{"formula": "ZrNbN₂", "sg": "R-3m, #166", "xc": "r2SCAN", "volume [Å³ per atom]": 11}
{"formula": "TiNbN₂", "sg": "P4/mmm, #123", "xc": "r2SCAN", "volume [Å³ per atom]": 10}
{"formula": "Ba₁₅SrBi₈Al₈O₄₈", "sg": "R3m, #160", "xc": "r2SCAN", "volume [Å³ per atom]": 14}
{"formula": "Cs₂Bi₂V₂WO₁₂", "sg": "C2/c, #15", "xc": "PBEsol", "volume [Å³ per atom]": 18}